First-principles data

Crystal & Space group & Method & Remark & Energy of formation [eV per atom] \\
\hline
TaScBa$_2$O$_6$ & P4/mmm, tetragonal & LAK & - & -3.50 \\
Hf2CoPt3Si4 & C222 & DFT-PBE & - & -0.74 \\
HgPbSe$_2$ & P$\bar{6}$m2, hexagonal & PET-OMat-S (machine-learned potential) & doubtful: it includes the strain energy of another functional's geometry & -0.16 \\
SrGa2As2 & P21/c & PBE+D3(BJ) & doubtful: it includes the strain energy of another functional's geometry & -0.62 \\
CoPtLu$_2$C$_2$ & Pmmm, orthorhombic & DFT-r2SCAN & doubtful: it includes the strain energy of another functional's geometry & -0.58 \\
PdPtFe$_2$ & Pmmm, orthorhombic & DFT-r2SCAN & doubtful: it includes the strain energy of another functional's geometry & -0.23 \\
Ni$_2$FeMnP$_2$ & Pmn2$_1$, orthorhombic & DFT-PBEsol & doubtful: it includes the strain energy of another functional's geometry & -0.58 \\
InScO$_3$ & R3c, rhombohedral & optB88-vdW & doubtful: it includes the strain energy of another functional's geometry & -2.80 \\
TaNb2WO8 & Cmm2 & DFT-PBEsol & - & -2.45 \\
CaPb2Sn3O9 & P4mm & DFT-PBEsol & - & -1.72 \\
Sn$_2$Si$_4$C$_5$Ge & P3m1, trigonal & rev-vdW-DF2 & - & 0.17 \\
CoCaGeO$_4$ & Pnma, orthorhombic & PBE+U & - & -2.36 \\
AgSn & P63/mmc & DFT-PBEsol & - & -0.01 \\
GaInO$_3$ & R3m, rhombohedral & DFT-PBE & - & -1.18 \\
ordered GeS$_{0.75}$Se$_{0.25}$Te & P3m1, trigonal & DFT-r2SCAN & doubtful: it includes the strain energy of another functional's geometry & 0.04 \\
Ti2Pt3Se10 & P-3m1 & vdW-DF-C09 & doubtful: it includes the strain energy of another functional's geometry & -0.63 \\
Mn$_3$Pr$_{10}$Sb$_3$ & P$\bar{6}$2m, hexagonal & DFT-PBE & - & -0.27 \\
ordered Sn$_{0.125}$Si$_{0.375}$Ge$_{0.5}$ & P3m1, trigonal & DFT (LDA) & doubtful: it includes the strain energy of another functional's geometry & 0.07 \\
IrBC & P6$_3$mc, hexagonal & PET-OMat-S (machine-learned potential) & - & 0.34 \\
Na2ZnSnO4 & P-1 & MACE-MPA-0+D3(BJ) (machine-learned potential) & - & -1.86 \\
YCu4Al8 & I4/mmm & PET-MAD-S 1.6 (machine-learned potential) & - & -0.34 \\
SnNb$_2$Ba$_3$O$_9$ & P4/mmm, tetragonal & MACE-MPA-0 (machine-learned potential) & - & -2.72 \\
Cd3S2Se & I4/mmm & DFT (LDA) & - & -0.54 \\
MoRe & R-3m & DFT-PBE & - & 0.21 \\